{"compound": "LaIrGe₃", "space_group": "I4mm, no. 107", "method": "Ziman's formula (on r²SCAN's electron-phonon coupling, with PBEsol's spin-orbit correction)", "temperature coefficient of the phonon-limited resistivity at 300 K (r2SCAN, with any spin-orbit correction) [% per K]": 0.358}
{"compound": "Rb₂SbB₃O₈", "space_group": "P2₁/c, no. 14", "method": "r²SCANh", "total magnetic moment per atom [μ_B/atom]": 0.00}
{"compound": "Ruddlesden–Popper Sr₃V₂O₇", "space_group": "I4/mmm, no. 139", "system": "double counting: following, kelvin: 600", "method": "r²SCAN+DMFT at 600 K", "proportion of states on the magnetic ions at the poorer edge of the DMFT band gap, defined as 0 if the gap is absent or set by a broad band [%]": 0.00}
{"compound": "Fe₈Ga", "space_group": "R3̄, no. 148", "method": "r²SCAN", "B0 [GPa]": 166}
{"compound": "Cu₂CdSiS₄", "space_group": "I4̄2m, no. 121", "method": "r²SCAN", "high-frequency relative permittivity": 6.80, "min ω_opt(Γ) [cm⁻¹]": 60, "highest Γ-point phonon frequency including LO–TO splitting [cm⁻¹]": 535}
{"compound": "Nb₅Ge₃B", "space_group": "P6₃/mcm, no. 193", "method": "r²SCAN, with independent particles", "film k at 365 nm": 2.38, "film refractive index at 365 nm": 2.90}
{"compound": "Y₅Pd₂Al₃", "space_group": "Cmcm, no. 63", "method": "r²SCAN", "total magnetic moment per atom [μ_B/atom]": 0.00}
{"compound": "ScFe₄Ga₄Al₄", "space_group": "I4/mmm, no. 139", "method": "r²SCAN", "largest atomic magnetic moment [Bohr magnetons]": 2.07, "magnetization [T]": 0.46, "spin polarization ratio at the Fermi energy (absolute value) [%]": 31, "energy gain of the FM state over the most stable alternative spin configuration [meV per magnetic atom]": 30}
{"compound": "Y4AsS3", "space_group": "Pm-3m", "system": "spin-orbit: if heavy", "method": "phonons alone in r²SCAN, at 300 K", "intrinsic (phonon-limited) resistivity ρe-ph at T = 300 K (r²SCAN plus SOC correction, if any) [μΩ cm]": 23.34, "r2SCAN electron mean free path at 300 K, including any spin-orbit correction [nm]": 5.8}
{"compound": "MgMo₂O₄", "space_group": "Fd3̄m, no. 227", "system": "(1 0 1) face", "method": "r²SCAN+U", "surface energy [J/m2]": 1.84}
{"compound": "ZnIn", "space_group": "Cmcm, no. 63", "method": "r²SCAN", "B0 [GPa]": 50}
{"compound": "La3AlO6", "space_group": "Cmc21", "method": "r²SCAN, of the electrons alone, at long wavelengths", "birefringence": 0.016, "refractive index n": 1.976}
{"compound": "cubic perovskite AgMgF3", "space_group": "Pm-3m", "method": "r²SCAN+rVV10", "B0 [GPa]": 97}
{"compound": "Na₂In₂GeS₆", "space_group": "Cc, no. 9", "method": "r²SCAN+rVV10", "ρ_calc [g/cm3]": 3.27, "signed distance to the hull of all other phases (positive above) [meV atom⁻¹]": 9, "crystal binding energy relative to isolated atoms [eV atom⁻¹]": 3.65, "experiment": "density = 3.256 g/cm³ (monoclinic, from X-ray cell)"}
{"compound": "Cu₂CdSnTe₃Se", "space_group": "Cm, no. 8", "method": "r²SCAN+rVV10", "enthalpy of formation [eV atom⁻¹]": -0.28}
{"compound": "alpha-tungsten monocarbide", "method": "the Boltzmann equation for a metal (r²SCAN, scaled by Ziman's formula, with PBEsol's spin-orbit correction)", "electron-phonon resistivity at 77 K in the Ziman approximation [μΩ cm]": 0.96}
{"compound": "ZnCr₂Te₄", "space_group": "Fd3̄m, no. 227", "system": "(1 1 0) face", "method": "r²SCAN", "surface energy [J/m2]": 0.57}
{"compound": "sulvanite-type copper tantalum telluride", "method": "HSEsol", "remark": "without LO-TO splitting", "highest phonon wavenumber at q = 0 (without LO–TO splitting) [cm⁻¹]": 232}
{"compound": "CuAuS", "space_group": "Cmcm, no. 63", "method": "HSE", "computed min. direct gap [eV]": 1.90, "ρ_calc [g/cm3]": 7.55, "signed distance to the hull of all other phases (positive above) [meV atom⁻¹]": 13}
{"compound": "Ca₃Al₂As₄", "space_group": "C2/c, no. 15", "method": "r²SCAN", "κL along a at 300 K (BTE, r2SCAN) [W m⁻¹ K⁻¹]": 2.10, "lattice thermal conductivity along the b axis at 300 K (BTE, r2SCAN) [W m⁻¹ K⁻¹]": 2.30, "lattice thermal conductivity along the c axis at 300 K (BTE, r2SCAN) [W m⁻¹ K⁻¹]": 1.82, "Λ50 at 300 K (phonon BTE, r2SCAN) [nm]": 20.0, "κL (avg., isotopically pure, 300 K, r2SCAN-BTE) [W m⁻¹ K⁻¹]": 2.08, "Γ_4ph/Γ_total of heat-carrying phonons at 300 K (r2SCAN, BTE) [%]": 19.7}
{"compound": "Pa₃Ge", "space_group": "Pm3̄m, no. 221", "method": "r²SCAN", "total magnetic moment per atom [μ_B/atom]": 0.00}
{"compound": "Ca₂Zr₃O₈", "space_group": "C2/m, no. 12", "method": "r²SCAN", "elastic shear modulus [GPa]": 52, "tensile modulus [GPa]": 136}
{"compound": "AgHg₂GaSe₂S₂", "space_group": "Cm, no. 8", "method": "r²SCAN+rVV10", "enthalpy of formation [eV atom⁻¹]": -0.34}
{"compound": "ZnAlSbTe", "space_group": "R3m", "system": "temperature: 600, carriers: electrons, doping: 19", "method": "r²SCAN", "POP share of the total electron scattering rate at 600 K (pure crystal) [%]": 90, "1/τ_POP (electrons, pure crystal, 600 K) [per ps]": 33.1, "electron deformation potential [eV]": 4.1, "ε∞ used in AMSET": 9.0}
{"compound": "copper barium tin sulfide", "space_group": "P3₁21, no. 152", "method": "r²SCAN+rVV10", "lattice thermal conductivity along the most conductive direction at 300 K (BTE, r2SCAN) [W m⁻¹ K⁻¹]": 2.12}
{"compound": "Cu2SiS3", "space_group": "Cmc21", "method": "phonons at Γ and the response to a field (r²SCAN+rVV10)", "static dielectric constant used in AMSET": 9.5, "polar phonon effective energy ħω_eff [meV]": 51}
{"compound": "NdFe₂P₂", "space_group": "I4/mmm, no. 139", "method": "r²SCAN", "B0 [GPa]": 96}
{"compound": "AuIrTe4", "space_group": "P2/m", "method": "Meep, on r²SCAN+rVV10", "extinction ratio of the wire-grid polariser at a wavelength of 248 nm [dB]": 25.8, "wire-grid polarizer transmittance at 248 nm [%]": 46}
{"compound": "CdInAsS", "space_group": "R3m, no. 160", "method": "the Bethe-Salpeter equation for an X-ray absorption spectrum (on r²SCAN's bands)", "σ_abs at the first S K-edge XAS peak (BSE) [Mb]": 0.30}
{"compound": "CdInPSe", "space_group": "Pmn2₁, no. 31", "method": "HSE", "computed energy gap [eV]": 1.39}
{"compound": "Mg2CdZn2S5", "space_group": "Imm2", "method": "an optimally tuned hybrid with spin-orbit coupling", "computed energy gap [eV]": 3.90}
{"compound": "zinc molybdenum oxide", "space_group": "P2/c, no. 13", "method": "r²SCAN+U", "B0 [GPa]": 150}